We ran HSE06 on the (10-10) surface of Au5Ag (space group P-62m) (12.9 Å film) and found that its work function is 4.84 eV.
When antiperovskite ZnNi₃C is calculated with HSE06, the electronic DOS in a window of about ±0.4 eV centered on the Fermi energy is 0.530 states/eV per atom.
We ran optB88-vdW on a neutral nickel vacancy defect (Vac_Ni) (site 1 of 2) in GaNi₆Ta (space group P-6m2, No. 187) (24-atom cell) and found that its electronic DOS in a window of about ±0.4 eV centered on the Fermi energy is 0.625 states/eV per atom.
We ran r²SCAN on a cobalt atom occupying an aluminum lattice site (Co_Al) in MnAl (manganese aluminum) (space group Pm-3m, No. 221) (1 in 16) and found that its electronic DOS in a window of about ±0.4 eV centered on the Fermi energy is 0.503 states/eV per atom, its spin polarisation in the vicinity of the Fermi level is -35.62 %, its total spin magnetic moment of the cell is 55.08 Bohr magnetons and its largest atomic spin magnetic moment is 3.507 Bohr magnetons.
We ran MACE-MPA-0 (machine-learned potential) on GaCoRuV (space group F-43m, No. 216) and found that its softest optical mode frequency at q = 0 (negative if unstable) is 197.0 cm-1.
When a nanosheet of CrSnInF₆ (space group P3, No. 143) (1 layer) is calculated with MS1, the magnetic moment is 0.33 Bohr magnetons per atom.
When a selenium atom occupying an oxygen lattice site (Se_O) in layered lithium niobite (1 in 16) is calculated with SevenNet-l3i5 (machine-learned potential), the substitution energy is 4.75 eV.
We ran HSE06 on an indium atom occupying a tin lattice site (In_Sn) in SnCdPSb (space group I2₁2₁2₁, No. 24) (1 in 8) and found that its computed energy gap between occupied and unoccupied states is 0.000 eV.